First-principles data

## the reaction Ti(C6H6)2* → Ti(C6H6)* + C6H6* on Si-terminated C54-TiSi2(111) precovered with 8.8 Si per nm², 1.82 nm² cell
optB88-vdW//rev-vdW-DF2 results
remark: the same calculation in rev-vdW-DF2 missed its lab check on clean surfaces' barriers; the search may have missed a lower arrangement of the layer; DFT didn't follow the whole path; the clean surface's value is doubtful
transition-state destabilization relative to the clean surface, both energies referenced to the gas (positive = less stable): -0.84 eV

## gaseous Sn(tBu)(NMe2)3, name: (tert-butyl)tris(dimethylamido)tin
binary-encounter-Bethe (BEB) theory on G0W0 levels//ωB97X-D3(BJ) results
remark: not checked against measurements
electron energy at the ionization cross section maximum: 71 eV